Calculated properties

1. Si-Ta-O-N glass (cation ratio Si:Ta = 69:31, N/(N+O) = 0.12): a learned potential density 3.858 g/cm³, number density 65.58 atoms/nm³, mean coordination of the cations 4.321
2. non-crystalline TiAl (atomic ratio Ti:Al = 70:30): r2SCAN meta-GGA (remark: a learned potential made the glass) density 4.103 g/cm³, mean coordination 12.2, mean bond length 2.870 Å, formation energy -0.133 eV/atom
3. Si-Zr-O-N glass (cation ratio Si:Zr = 93:7, N/(N+O) = 0.65): r2SCAN with HSE06's shift (remark: a learned potential made the glass) calculated Tauc gap 3.83 eV, refractive index at 633 nm 1.920
4. amorphous La42Ta31Hf27 oxide: r2SCAN with HSE06's shift (remark: a learned potential made the glass) calculated Tauc gap 5.19 eV, refractive index at 633 nm 2.062
5. amorphous Sn45In19Si18W18 oxide: r2SCAN with HSE06's shift (remark: a learned potential made the glass) calculated Tauc gap 3.77 eV, refractive index at 633 nm 1.953
6. non-crystalline Co–Ni–B (38 at.% Co, 33 at.% Ni and 29 at.% B): r2SCAN meta-GGA (remark: a learned potential made the glass) density 8.099 g/cm³, mean coordination 11.9, mean bond length 2.344 Å, formation energy -0.0412 eV/atom
7. BKSiAlOx glass (B:K:Si:Al = 41:28:22:9): r2SCAN+rVV10 (remark: a learned potential made the glass) mean bond length 2.111 Å, formation energy -2.68 eV/atom
8. amorphous Zr42Hf31La27 oxynitride with 40% N: r2SCAN meta-GGA (remark: a learned potential made the glass) static dielectric constant 24.6
9. amorphous Zr55Hf45 oxide: r2SCAN meta-GGA (remark: a learned potential made the glass) static dielectric constant 20.6
10. InSnWOx glass (In:Sn:W = 42:40:18): r2SCAN+rVV10 (remark: a learned potential made the glass) density 6.708 g/cm³, Young's modulus 102 GPa, mean coordination of the cations 5.67, mean bond length 2.067 Å, formation energy -1.88 eV/atom
11. hafnium magnesium oxide glass (Mg/(Hf+Mg) = 0.24): r2SCAN meta-GGA (remark: a learned potential made the glass) static dielectric constant 17.6
12. silicon phosphorus yttrium oxide glass (P/(Si+P+Y) = 0.12, Y/(Si+P+Y) = 0.1): r2SCAN+rVV10 (remark: a learned potential made the glass) density 2.570 g/cm³, Young's modulus 71.7 GPa, mean coordination of the cations 4.18, mean bond length 1.702 Å, formation energy -2.97 eV/atom
13. HfAlMgOx glass (Hf:Al:Mg = 57:24:19): r2SCAN with HSE06's shift (remark: a learned potential made the glass) calculated Tauc gap 5.66 eV, refractive index at 633 nm 1.937
14. amorphous As37Ge31S32: r2SCAN meta-GGA (remark: a learned potential made the glass) static dielectric constant 14.8
15. Ga–Ge–Te–Se glass (6 at.% Ga, 11 at.% Ge, 66 at.% Te and 17 at.% Se): r2SCAN with HSE06's shift (remark: a learned potential made the glass) refractive index at 1550 nm 4.105
16. Hf-Ba-O-N glass (cation ratio Hf:Ba = 83:17, N/(N+O) = 0.5): r2SCAN meta-GGA (remark: a learned potential made the glass) static dielectric constant 21.2
17. Si-Al-O-N glass (cation ratio Si:Al = 66:34, N/(N+O) = 0.07): r2SCAN with HSE06's shift (remark: a learned potential made the glass) calculated Tauc gap 6.22 eV, refractive index at 633 nm 1.552
18. SiBZrOx glass (Si:B:Zr = 68:16:16): r2SCAN meta-GGA (remark: a learned potential made the glass) static dielectric constant 4.98
19. amorphous Hf43Al31Si26 oxide: r2SCAN+rVV10 (remark: a learned potential made the glass) density 5.755 g/cm³, Young's modulus 113 GPa, mean coordination of the cations 5.11, mean bond length 1.926 Å, formation energy -3.35 eV/atom
20. Ge–Te–Se–S glass (16 at.% Ge, 11 at.% Te, 55 at.% Se and 18 at.% S): r2SCAN with HSE06's shift (remark: a learned potential made the glass) refractive index at 1550 nm 2.629
21. amorphous Si62Al27Ca11 oxynitride with 37% N: r2SCAN+rVV10 (remark: a learned potential made the glass) density 2.873 g/cm³, Young's modulus 142 GPa, mean coordination of the cations 4.29, mean bond length 1.833 Å, formation energy -2.34 eV/atom
22. amorphous Si74Mg26 oxide: HSE06 hybrid DFT (remark: a learned potential made the glass) calculated gap with tail states 5.47 eV
23. SiLiPOx glass (Si:Li:P = 60:20:20): r2SCAN with HSE06's shift (remark: a learned potential made the glass) calculated Tauc gap 7.49 eV, refractive index at 633 nm 1.498
24. Si-Al-O-N glass (cation ratio Si:Al = 70:30, N/(N+O) = 0.63): r2SCAN with HSE06's shift (remark: a learned potential made the glass) calculated Tauc gap 5.07 eV, refractive index at 633 nm 1.899
25. Ga–Ge–Se glass (29 at.% Ga, 38 at.% Ge and 33 at.% Se): r2SCAN meta-GGA (remark: a learned potential made the glass) static dielectric constant 17.3
26. amorphous Ge24Se76: HSE06 hybrid DFT (remark: a learned potential made the glass) calculated gap without tail states 2.44 eV
27. Ge–Si–As–Te glass (16 at.% Ge, 9 at.% Si, 9 at.% As and 66 at.% Te): r2SCAN meta-GGA (remark: a learned potential made the glass) static dielectric constant 21.7
28. Hf-Al-O-N glass (cation ratio Hf:Al = 92:8, N/(N+O) = 0.27): r2SCAN meta-GGA (remark: a learned potential made the glass) static dielectric constant 22.2
29. Sn-Ga-In-O glass (cation ratio Sn:Ga:In = 54:25:21): r2SCAN with HSE06's shift (remark: a learned potential made the glass) refractive index at 633 nm 2.053
30. amorphous As17Te42Se21S20: r2SCAN+rVV10 (remark: a learned potential made the glass) density 4.744 g/cm³, Young's modulus 17.0 GPa, mean coordination 2.23, mean bond length 2.527 Å, formation energy 0.0543 eV/atom
31. AsTe glass (atomic ratio As:Te = 40:60): a learned potential density 5.465 g/cm³, number density 30.89 atoms/nm³, mean coordination 2.59
32. In–Ge–Te glass (12 at.% In, 17 at.% Ge and 71 at.% Te): r2SCAN with HSE06's shift (remark: a learned potential made the glass) refractive index at 1550 nm 4.373